{"compound": "Na2MgHfTe4", "space_group": "P2/m, monoclinic", "method": "r2SCAN+rVV10", "calculated band gap [eV]": 0.55}
{"compound": "SrSn(PO4)2", "space_group": "C2/c, monoclinic", "measured": "SrSn(PO4)2 (phase not stated): optical gap = 3.76 eV (UV absorption edge, UV-Vis absorption)", "method": "HSE06", "calculated band gap [eV]": 5.83}
{"compound": "B2AsP", "space_group": "I-42d", "method": "HSE06", "calculated band gap [eV]": 1.86}
{"compound": "BaSr2Ca2F10", "space_group": "I4/mmm, tetragonal", "method": "r²SCAN", "calculated band gap [eV]": 7.18}
{"compound": "BaMgSiS4", "space_group": "P21/m", "method": "HSE06", "calculated band gap [eV]": 3.53}
{"compound": "Ba2Pd2Bi3", "space_group": "Cmcm, orthorhombic", "method": "r2SCAN+rVV10", "calculated band gap [eV]": 0.00}
{"compound": "LuPuSe2", "space_group": "R-3m", "method": "HSE06", "calculated band gap [eV]": 0.00}
{"compound": "Na2NpSnS4", "space_group": "P2/m", "method": "HSE06", "calculated band gap [eV]": 1.15}
{"compound": "cobalt orthotellurate", "space_group": "R3, rhombohedral", "method": "HSE06", "calculated band gap [eV]": 2.71}
{"compound": "CuGaI3Cl", "space_group": "P1, triclinic", "method": "HSE06", "calculated band gap [eV]": 3.15}
{"compound": "C13H13BrN2O2", "space_group": "P2_1, monoclinic", "method": "HSE06", "calculated band gap [eV]": 4.68}
{"compound": "CsLi2Cl2F", "space_group": "Cmcm, orthorhombic", "method": "HSE06", "calculated band gap [eV]": 6.80}
{"compound": "CsSrMn2Cl8", "space_group": "P-3, trigonal", "method": "HSE06", "calculated band gap [eV]": 0.00}
{"compound": "CeNi2Ge2", "space_group": "I4/mmm, tetragonal", "measured": "band gap = 0 eV (a metal, no gap)", "method": "r²SCAN", "calculated band gap [eV]": 0.00}
{"compound": "CsAgInBr6", "space_group": "C2", "method": "HSE06", "calculated band gap [eV]": 1.20}
{"compound": "C16H8F6", "space_group": "C2/c, monoclinic", "method": "HSE06", "calculated band gap [eV]": 4.06}